We ran r2SCAN on intermetallic Cs₃LiPb₄ (Cmcm, No. 63) and found that its atomic volume is 50 Å^3/atom.
We ran r2SCANh on 1:2 ordered perovskite Ba₃ZnTa₂O₉ and found that its atomic volume is 14 Å^3/atom.
When Fe3Ru2F15 (P-1) is calculated with r2SCAN+rVV10, the atomic volume is 12 Å^3/atom.
We ran r2SCAN+U on CrOF (Pmn2₁, No. 31) and found that its atomic volume is 11 Å^3/atom.